First-principles data

optB88-vdW//rev-vdW-DF2 gives adsorbed Al(CH2CHCH2)(C2H5)2 on Al/Ni-terminated NiAl(110) (remark: the same calculation in rev-vdW-DF2 missed its lab check) an adsorption energy, with more negative values meaning stronger binding of -1.48 eV and a formation energy referenced to solid Al and gas-phase CH4 and H2 of 4.46 eV.
RPBE-D3//r2SCAN+rVV10 gives atomic F adsorbed on fluorinated β-Ga2O3(010), with 2.9 terminal F and 8.7 bridging F per nm² (adsorbate density 0.73 nm^-2) (remark: not checked against measurements; the surface is metastable, as it has a lower form; a bond of the surface opens) an E_ad (negative values indicate attraction to the surface) of -1.38 eV and an adsorption energy E_ads, with ½ E(F2) as the adsorbate reference of -0.40 eV.
HSE06-D3//r2SCAN+rVV10 gives EtNH2 adsorbed on Si(100)-(2×1), with one H on each dimer atom (molecular adsorption, coverage 0.85 nm⁻²) (remark: not checked against measurements) an E_ad (negative values indicate attraction to the surface) of -0.35 eV.
RPBE-D3//r2SCAN+rVV10 predicts that Si(OEt)4 adsorbed on α-cristobalite SiO2(101) with 4.9 single silanols per nm² (coverage 0.61 per nm², intact) (remark: the same calculation in r2SCAN+rVV10 missed its lab check) has an E_ad (negative values indicate attraction to the surface) of -1.18 eV.
optB88-vdW//rev-vdW-DF2 predicts that C2H4 adsorbed on Al-terminated RuAl(100) (remark: the same calculation in rev-vdW-DF2 missed its lab check) has an adsorption energy, with more negative values meaning stronger binding of -1.02 eV and a formation energy referenced to gas-phase CH4 and H2 of 1.30 eV.
r2SCAN+rVV10 predicts that O3 on the chlorinated monoclinic HfO2(-111) slab, terminal Cl at 2.3 nm⁻² and bridging Cl at 6.9 nm⁻² (molecular adsorption, coverage 0.76 nm⁻²) (remark: not checked against measurements; at best metastable, as a reacted form is lower in r2SCAN+rVV10) has an E_ad (negative values indicate attraction to the surface) of -0.27 eV.
r2SCAN+rVV10//rev-vdW-DF2 gives SiI2 on the Ni/Si-terminated NiSi(010) surface (b < a < c setting) (remark: the same calculation in rev-vdW-DF2 missed its lab check) an adsorption energy, with more negative values meaning stronger binding of -3.60 eV and a formation energy relative to HI(g), SiH4(g) and H2(g) of -3.42 eV.
optB88-vdW//rev-vdW-DF2 predicts that the CH3CHO adsorbate on Ru(10-15) (remark: the same calculation in rev-vdW-DF2 missed its lab check) has an adsorption energy, with more negative values meaning stronger binding of -1.71 eV and a formation energy relative to CH4(g), H2O(g) and H2(g) of 0.78 eV.